DFT results

Experiment gives Hf0.5Zr0.5O2 (alloy, Pca21) a static permittivity of 33.66 (at 100 kHz, 12 nm ALD ferroelectric film between TiN electrodes, annealed at 500 °C, from butterfly-shaped voltage sweep, capacitance-voltage). Within DFT (PBEsol), ZrHfO4 (zirconium hafnium oxide) (I-4m2, no. 119) is found to have a low-frequency dielectric constant of 14.1.

Within r2SCAN meta-GGA, sulvanite-type copper tantalum selenide (P-43m, no. 215) (+2.4% uniaxial strain along [111]) is found to have a low-frequency dielectric constant of 6.8.

Experimentally, unstrained RbBr (NaCl structure, Fm-3m) has a static permittivity of 4.85 (309 K, at 1 MHz). rubidium bromide (Pm-3m, no. 221) (+2% biaxial strain in the (001) plane, other dimensions held) was studied in DFT-LDA, where its low-frequency dielectric constant equals 7.6.

orthorhombic ZnSiN2 (Pna21) was studied in DFT (PBEsol), where its low-frequency dielectric constant equals 9.6.

Hf3ZrO8 (hafnium zirconium oxide) (P-42m, no. 111) was studied in r2SCAN meta-GGA (remark: doubtful: two programs disagree under PBEsol), where its low-frequency dielectric constant equals 95.0.

MgZn2Te3 (magnesium zinc telluride) (P3m1, no. 156) was studied in DFT (PBEsol), where its low-frequency dielectric constant equals 10.5.

Within DFT (PBE), Cd1 Li1 O4 P1 (I-4, no. 82) (-1.6% biaxial strain in the (110) plane) is found to have a low-frequency dielectric constant of 6.4.

In experiments on Y2O3 (Ia-3), the static permittivity is 15 (gate dielectric). Within DFT (PBEsol), A-type yttrium sesquioxide (+1% biaxial strain in the (11-20) plane) is found to have a low-frequency dielectric constant of 20.2.

As1 O6 Pb1 Sb1 (P312, no. 149) (+2% biaxial strain in the (0001) plane) was studied in DFT (PBE), where its low-frequency dielectric constant equals 20.1.

Within DFT (PBEsol), Ca3CdO4 (Cmmm) (-0.5% uniaxial strain along [100]) is found to have a low-frequency dielectric constant of 15.7.

Within DFT (PBE), GaAl4P5 (gallium aluminum phosphide) (I-4m2, no. 119) (-1% biaxial strain in the (001) plane) is found to have a low-frequency dielectric constant of 10.8.

When CdS (P63mc) is measured, the static permittivity is 9.4. Within DFT (PBEsol), hawleyite (cadmium monosulfide) (remark: doubtful) is found to have a low-frequency dielectric constant of 9.9.